Computed values

* sodium cadmium sulfide Na₂CdS₂ (space group Ibam, No. 72): DFT (r2SCAN) magnetic moment 0.00 μB per atom
* NdMgSn intermetallic (space group Pnma, No. 62): DFT (r2SCAN) (remark: 4f moments left out) magnetic moment 0.23 μB per atom
* Li2SnS3 (space group C2/m): r2SCAN+rVV10 magnetic moment 0.00 μB per atom
* KCuSe (space group P63/mmc): DFT (r2SCAN) magnetic moment 0.00 μB per atom
* SrSiF₆ (space group R-3m, No. 166): DFT (r2SCAN) magnetic moment 0.00 μB per atom
* Ag₃PSe₄ (space group Pmn2₁, No. 31): DFT (r2SCAN) magnetic moment 0.00 μB per atom
* iridium gallium boride Ir₅Ga₃B₂ (space group P4/mbm, No. 127): DFT (r2SCAN) magnetic moment 0.00 μB per atom
* rhombohedral Al₄C₃: DFT (r2SCAN) magnetic moment 0.00 μB per atom
* Ca₃Ni₅In intermetallic (space group Imma, No. 74): DFT (r2SCAN) magnetic moment 0.00 μB per atom
* terbium rhodium silicide Tb₂Rh₃Si₅ (space group C2/c, No. 15): DFT (r2SCAN) (remark: 4f moments left out) magnetic moment 0.00 μB per atom
* lanthanum silicide La₅Si₃ (space group I4/mcm, No. 140): DFT (PBE) magnetic moment 0.00 μB per atom
* iridium gallium germanide Ir₃Ga₂Ge₅ (space group I4/mmm, No. 139): DFT (r2SCAN) magnetic moment 0.00 μB per atom